Within ensemble Monte Carlo (on r2SCAN's valleys corrected by HSE06), ordered MgSe0.5S0.5 (P4/mmm) (bands: hse06, direction: slowest, kelvin: 600, field: 100, length: 50) (remark: still rising where the simulation ends) is found to have a maximum drift velocity of electrons at 600 K, in the slowest direction of 1.22 10⁷ cm/s.